According to PBE0-D3(BJ)//ωB97X-D3(BJ), the gas-phase dissociative ionization e⁻ + AsH2I → AsHI⁺ + H + 2 e⁻ (remark: not checked against measurements) has a thermodynamic threshold energy at 0 K of 11.35 eV. At the PBE0-D3(BJ)//ωB97X-D3(BJ) level, the gas-phase dissociative ionization e⁻ + AlH2(OiPr) → AlH(OiPr) + H⁺ + 2 e⁻ (remark: not checked against measurements) shows a thermodynamic threshold energy at 0 K of 17.01 eV. At the r2SCAN-D4//ωB97X-D3(BJ) level, the gas-phase dissociative electron attachment e⁻ + HfCpMe2 → HfMe2⁻ + Cp (remark: not checked against measurements) shows a thermodynamic threshold energy at 0 K of 4.00 eV. At the B2GP-PLYP-D3(BJ)//ωB97X-D3(BJ) level, the gas-phase dissociative electron attachment e⁻ + FeMe → Fe + CH3⁻ (remark: not checked against measurements; spin-contaminated) shows a thermodynamic threshold energy at 0 K of 1.50 eV. According to r2SCAN-D4//ωB97X-D3(BJ), the gas-phase dissociative ionization e⁻ + GaCl(NMe3) → GaCl + NMe3⁺ + 2 e⁻ (remark: not checked against measurements) has a thermodynamic threshold energy at 0 K of 8.07 eV. At the PBE0-D3(BJ)//ωB97X-D3(BJ) level, the gas-phase dissociative electron attachment e⁻ + AlFBr → AlBr⁻ + F (remark: not checked against measurements) shows a thermodynamic threshold energy at 0 K of 4.22 eV. At the PBE0-D3(BJ)//ωB97X-D3(BJ) level, the gas-phase dissociative electron attachment e⁻ + ZnH(NEt2) → ZnH⁻ + NEt2 (remark: not checked against measurements) shows a thermodynamic threshold energy at 0 K of 2.13 eV. According to r2SCAN-D4//ωB97X-D3(BJ), the gas-phase dissociative ionization e⁻ + InF3(PMe3) → InF2(PMe3)⁺ + F + 2 e⁻ (remark: not checked against measurements) has a thermodynamic threshold energy at 0 K of 11.39 eV. At the B2GP-PLYP-D3(BJ)//ωB97X-D3(BJ) level, the gas-phase dissociative ionization e⁻ + GeCl2(thf) → GeCl2 + THF⁺ + 2 e⁻ (thf: tetrahydrofuran) (remark: not checked against measurements) shows a thermodynamic threshold energy at 0 K of 10.19 eV. According to CCSD(T)//ωB97X-D3(BJ), the gas-phase ion-pair formation e⁻ + SiMeBr3 → SiBr3⁻ + CH3⁺ + e⁻ (remark: not checked against measurements) has a thermodynamic threshold energy at 0 K of 10.53 eV. At the PBE0-D3(BJ)//ωB97X-D3(BJ) level, the gas-phase dissociative ionization e⁻ + PMe2(NEt2) → PMe(NEt2) + CH3⁺ + 2 e⁻ (remark: not checked against measurements) shows a thermodynamic threshold energy at 0 K of 12.84 eV. According to B2GP-PLYP-D3(BJ)//ωB97X-D3(BJ), the gas-phase dissociative electron attachment e⁻ + TaCl3I → TaCl3⁻ + I (remark: not checked against measurements; a ground state's spin is unsure) has a thermodynamic threshold energy at 0 K of 1.85 eV.